Calculated properties

## HgMg3Se4 [P-43m]
r2SCAN+rVV10 results
stiffness matrix element C11: 62.8 GPa
stiffness matrix element C12: 45.2 GPa
stiffness matrix element C44: 23.4 GPa

## AuBa2O2Br [R-3m]
r2SCAN+rVV10 results
stiffness matrix element C11: 72.3 GPa
stiffness matrix element C12: 43.0 GPa
stiffness matrix element C13: 32.9 GPa
stiffness matrix element C33: 67.6 GPa
stiffness matrix element C44: 12.6 GPa
stiffness matrix element C14: 4.5 GPa

## Pt4Pd3Ta [I4/mmm]
r2SCAN results
stiffness matrix element C11: 321 GPa
stiffness matrix element C12: 191 GPa
stiffness matrix element C13: 191 GPa
stiffness matrix element C33: 317 GPa
stiffness matrix element C44: 103 GPa
stiffness matrix element C66: 118 GPa

## Ru2La3Ge4 [C2/m]
r2SCAN results
stiffness matrix element C11: 119 GPa
stiffness matrix element C12: 78.8 GPa
stiffness matrix element C13: 51.3 GPa
stiffness matrix element C22: 147 GPa
stiffness matrix element C23: 52.0 GPa
stiffness matrix element C33: 184 GPa

## Tb5Sb3 [P63/mcm]
r2SCAN+rVV10 results
stiffness matrix element C11: 141 GPa
stiffness matrix element C12: 60.6 GPa
stiffness matrix element C13: 35.0 GPa
stiffness matrix element C33: 129 GPa
stiffness matrix element C44: 40.4 GPa

## Fe2La2B2C [C2/m]
r2SCAN results
stiffness matrix element C44: 18.7 GPa
stiffness matrix element C55: 45.7 GPa
stiffness matrix element C66: 59.2 GPa
stiffness matrix element C15: -9.2 GPa
stiffness matrix element C25: 5.7 GPa
stiffness matrix element C35: -13.2 GPa

## Rb2ScF5 [C2/m]
r2SCAN results
stiffness matrix element C11: 69.8 GPa
stiffness matrix element C12: 26.8 GPa
stiffness matrix element C13: 17.4 GPa
stiffness matrix element C22: 67.3 GPa
stiffness matrix element C23: 18.5 GPa
stiffness matrix element C33: 51.1 GPa

## Rh5Fe2W [I4/mmm]
r2SCAN results
stiffness matrix element C11: 380 GPa
stiffness matrix element C12: 181 GPa
stiffness matrix element C13: 202 GPa
stiffness matrix element C33: 367 GPa
stiffness matrix element C44: 158 GPa
stiffness matrix element C66: 179 GPa

## NbTa5 [Cmmm]
r2SCAN results
stiffness matrix element C11: 284 GPa
stiffness matrix element C12: 150 GPa
stiffness matrix element C13: 162 GPa
stiffness matrix element C22: 283 GPa
stiffness matrix element C23: 159 GPa
stiffness matrix element C33: 273 GPa

## Zn4Au3AgLa2 [P-4m2]
r2SCAN results
stiffness matrix element C11: 97.7 GPa
stiffness matrix element C12: 86.5 GPa
stiffness matrix element C13: 83.1 GPa
stiffness matrix element C33: 110 GPa
stiffness matrix element C44: 27.9 GPa
stiffness matrix element C66: 5.5 GPa

## Mg2BaP2 [Fddd]
r2SCAN+rVV10 results
stiffness matrix element C11: 76.1 GPa
stiffness matrix element C12: 25.1 GPa
stiffness matrix element C13: 48.2 GPa
stiffness matrix element C22: 134 GPa
stiffness matrix element C23: 26.0 GPa
stiffness matrix element C33: 82.9 GPa

## MgCrIr4Ga2 [P4/mmm]
r2SCAN results
stiffness matrix element C11: 412 GPa
stiffness matrix element C12: 120 GPa
stiffness matrix element C13: 161 GPa
stiffness matrix element C33: 359 GPa
stiffness matrix element C44: 146 GPa
stiffness matrix element C66: 88.6 GPa

## SrYO(BO3) [Pnma]
r2SCAN results
stiffness matrix element C11: 192 GPa
stiffness matrix element C12: 77.3 GPa
stiffness matrix element C13: 74.7 GPa
stiffness matrix element C22: 153 GPa
stiffness matrix element C23: 56.4 GPa
stiffness matrix element C33: 169 GPa

## AuPd5Y2 [I4/mmm]
r2SCAN results
stiffness matrix element C11: 231 GPa
stiffness matrix element C12: 79.4 GPa
stiffness matrix element C13: 105 GPa
stiffness matrix element C33: 206 GPa
stiffness matrix element C44: 73.3 GPa
stiffness matrix element C66: 52.1 GPa

## SnSr2Se3 [C2/c]
r2SCAN+rVV10 results
stiffness matrix element C46: -1.4 GPa

## C8H8Br2CdN2S2 [P-1]
r2SCAN+rVV10 results
stiffness matrix element C11: 20.9 GPa
stiffness matrix element C12: 6.9 GPa
stiffness matrix element C13: 5.6 GPa
stiffness matrix element C22: 40.2 GPa
stiffness matrix element C23: 11.2 GPa
stiffness matrix element C33: 25.7 GPa